Calculated properties

Q: What does MEAM (force field) give for tetragonal PdCu4 (I4/m)?
A: The elastic stiffness c44 is 79.08 GPa, the ν (Hill average) is 0.354, the longitudinal acoustic velocity (polycrystalline average) is 4.721 km/s, the shear sound speed (polycrystalline) is 2.245 km/s and the Debye temperature from elastic constants is 328.8 K.